Computed values

compound & case & functional & remark & result \\
\hline
Zr-for-Hf substitution at the (010)-plane 180° ferroelectric domain wall in o-phase (Pca2_1) Hf0.5Zr0.5O2 & tetragonal pattern kept, polar layers in register, cation planes ordered alternately along c, -1% biaxial strain transverse to the polar axis, charge 0, defect at (0, 0, 0) (non-polar parent cell), 1 defect per 53 Å² of wall & LDA on r²SCAN+rVV10 geometries & not checked against measurements & defect-to-DW binding energy (positive means attraction) 0.030 eV; absolute value of the defect energy difference between the two domains 0.000 eV \\
Al in place of Hf at the 180° domain wall on (010) in polar orthorhombic (Pca21) HfO2 & with the tetragonal pattern kept and the polar layers in register, at +1% biaxial strain across the polar axis, charge -1, defect at (0, 0, 0) of the non-polar parent's cell, one defect per 53 Å² of wall & r²SCAN on r²SCAN+rVV10 geometries & not checked against measurements; uncorrected for its images' field, which can attract the wall & defect-to-DW binding energy (positive means attraction) 0.529 eV; absolute value of the defect energy difference between the two domains 0.001 eV \\
Ta in place of Hf paired with N in place of O at the 180° domain wall on (100) in polar orthorhombic (Pca21) HfO2 & tetragonal sense reversed at the wall, polar layers in step, q = 0, defect at (0, 0, 0) and (0.25, -0.25, 0.25) of the non-polar parent cell, 3-fold O, 51 Å²/defect of wall & HSE06 on r²SCAN+rVV10 geometries & not checked against measurements; the wall slides freely from some places & defect-to-DW binding energy (positive means attraction) 0.116 eV \\
Ti-site Fe dopant–oxygen vacancy complex at the 180° (100) domain wall in tetragonal BaTiO3 & a = a(SrTiO3), b = b(SrTiO3), q = +1, (0.5, 0.5, 0.5) + (0.5, 0, 0.5) in non-polar parent-cell units, 65 Å² of wall per defect & PBEsol on r²SCAN+rVV10 geometries & not checked against measurements; uncorrected for its images' field, which can attract the wall & defect-to-DW binding energy (positive means attraction) 0.006 eV; absolute value of the defect energy difference between the two domains 0.000 eV \\
B substituting for Ga at the 180° domain wall on (11-20) in wurtzite GaN & wall: armchair IDB, defect charge: 0, wall area per defect: 114 Å² & PBEsol on r²SCAN+rVV10 geometries & not checked against measurements & defect-to-DW binding energy (positive means attraction) 0.244 eV; absolute value of the defect energy difference between the two domains 0.000 eV \\
O-site vacancy at the (010)-plane 180° domain wall in Pca2₁ orthorhombic HfO2 & with the tetragonal pattern kept and the polar layers in register, at -1% biaxial strain across the polar axis, charge 0, defect at (0.25, 0.75, 0.25) of the non-polar parent's cell, 3-fold O site, one defect per 53 Å² of wall & PBEsol on r²SCAN+rVV10 geometries & not checked against measurements & defect-to-DW binding energy (positive means attraction) 0.064 eV; absolute value of the defect energy difference between the two domains 0.000 eV \\
La-for-Hf substitution at the (010)-plane 180° ferroelectric domain wall in o-phase (Pca2_1) HfO2 & tetragonal pattern not reversed, polar layers in register, biaxially strained +1% across the polar axis, charge -1, defect at (0, 0, 0) of the non-polar parent's unit cell, 53 Å² of wall per defect & HSE06 on r²SCAN+rVV10 geometries & not checked against measurements; uncorrected for its images' field, which can attract the wall & defect-to-DW binding energy (positive means attraction) 0.187 eV; absolute value of the defect energy difference between the two domains 0.001 eV \\
F_O at the 180° (100) domain wall in tetragonal BaTiO3 & under SrTiO3 epitaxial constraint on a and b, charge state +1, defect at (0.5, 0.5, 0) in paraelectric-cell coordinates, wall area per defect 65 Å² & r²SCAN+rVV10 & not checked against measurements; the defect partly reverses its neighbours; uncorrected for its images' field, which can attract the wall & defect-to-DW binding energy (positive means attraction) 0.031 eV; absolute value of the defect energy difference between the two domains 0.000 eV \\